Computed values

Calculations on IrO2(100) on NdScO3(100) with r²SCAN+rVV10 yield a shortest distance across of 1.94 Å and an interface dipole of 1.98 eV.